According to HSE06, Ag on Ga's site in zinc-blende GaAs (space group F-43m) (charge -1, spin 1/2, about C1 symmetry, nucleus: Ga with 4 As at 2.42 to 2.46 Å, 2.42 Å from the atom with the most spin) (remark: sensitive to the k-mesh; the isotropic part lacks core polarization) has a smallest-magnitude principal value of the ⁶⁹Ga hyperfine tensor of -37.3 MHz, an intermediate-magnitude principal value of the ⁶⁹Ga hyperfine tensor of -38.0 MHz and a gallium-69 hyperfine parameter along the principal axis of strongest coupling of -40.1 MHz. According to HSE06, a rhodium interstitial in GaN (gallium(III) nitride) (charge +2, spin 1/2, about Cs symmetry, nucleus: Ga with 4 N at 1.94 Å, 4.19 Å from the atom with the most spin) (remark: the isotropic part lacks core polarization) has a smallest-magnitude principal value of the ⁶⁹Ga hyperfine tensor of 136 MHz, an intermediate-magnitude principal value of the ⁶⁹Ga hyperfine tensor of 136 MHz and a gallium-69 hyperfine parameter along the principal axis of strongest coupling of 175 MHz. According to HSE06, a lithium–aluminum defect pair (Li_{Ga}–Al_{Ga}) in beta-gallia (charge 0, spin 1, on the Ga site with 4 O at a mean 1.84 Å and the Ga site with 6 O at a mean 2.00 Å, about C1 symmetry, nucleus: Ga with 4 O at 1.81 to 1.89 Å, 1.89 Å from the atom with the most spin) (remark: the isotropic part lacks core polarization) has a smallest-magnitude principal value of the ⁶⁹Ga hyperfine tensor of -39.1 MHz, an intermediate-magnitude principal value of the ⁶⁹Ga hyperfine tensor of -40.6 MHz and a gallium-69 hyperfine parameter along the principal axis of strongest coupling of -41.5 MHz. According to HSE06, a hydrogen–cadmium defect pair (H_{i}–Cd_{Ga}) in GaP (gallium(III) phosphide) (charge -1, spin 1/2, about C3v symmetry, nucleus: Ga with 4 P at 2.34 to 2.36 Å, 4.89 Å from the atom with the most spin, mean of 3 alike) (remark: this charge is never the stable one; the isotropic part lacks core polarization) has a smallest-magnitude principal value of the ⁶⁹Ga hyperfine tensor of 31.8 MHz, an intermediate-magnitude principal value of the ⁶⁹Ga hyperfine tensor of 32.0 MHz and a gallium-69 hyperfine parameter along the principal axis of strongest coupling of 35.0 MHz.